According to r2SCAN with HSE06 band edges, gallium-site vanadium in monoclinic ordered Ga0.125Al0.875N [Cm] (alloy with an ordered atomic arrangement) (remark: such peaks were too low in GaN; this method missed its lab check on levels) has an emission peak energy for radiative electron capture in charge state +1 of 1.95 eV.
At the r2SCAN with HSE06 band edges level, aluminum-site palladium in cubic ordered AlSb0.125As0.875 [F-43m] (ordered alloy, 16e, local environment 3As+1Sb, average bond 2.49 Å) (remark: a lower state may be missing; such peaks were too low in GaN) shows an Eem (radiative h⁺ capture, initial charge -1) of 0.88 eV.
According to r2SCAN with HSE06 band edges, scandium-site bismuth in monoclinic ordered Sc0.125Al0.875N [Cm] (alloy with an ordered atomic arrangement) (remark: such peaks were too low in GaN) has an Eem (radiative h⁺ capture, initial charge 0) of 2.12 eV.
At the r2SCAN with HSE06 band edges level, carbon-site cadmium in orthorhombic Si2CN4 [Aea2] (remark: such peaks were too low in GaN) shows an emission peak energy for radiative electron capture in charge state +2 of 2.84 eV.
At the r2SCAN with HSE06 band edges level, interstitial Ag in cubic La2O3 [Ia-3] (remark: a lower state may be missing; the carriers may be the host's own; such peaks were too low in GaN) shows an Eem (radiative h⁺ capture, initial charge -1) of 2.85 eV.
At the r2SCAN with HSE06 band edges level, titanium-site rhodium in rhombohedral TiBaO3 (remark: a charge may not be stable; such peaks were too low in GaN) shows an emission peak energy for radiative electron capture in charge state 0 of 1.64 eV.
At the r2SCAN with HSE06 band edges level, W on La's site in rhombohedral LaAlO3 [R-3c] (remark: such peaks were too low in GaN) shows an Eem (radiative h⁺ capture, initial charge +2) of 1.12 eV.
At the r2SCAN+rVV10 with HSE06 band edges level, a carbon interstitial in orthorhombic Sb2Se3 (remark: a lower state may be missing; such peaks were too low in GaN) shows an emission peak energy for radiative electron capture in charge state +4 of 0.55 eV.
According to r2SCAN with HSE06 band edges, a carbon interstitial in ferroelectric TaLiO3 (remark: a lower state may be missing; such peaks were too low in GaN) has an Eem (radiative h⁺ capture, initial charge -1) of 2.96 eV.
At the r2SCAN with HSE06 band edges level, yttrium-site chromium in YAG (Al5Y3O12) (remark: such peaks were too low in GaN; this method missed its lab check on levels) shows an Eem (radiative h⁺ capture, initial charge -1) of 2.80 eV.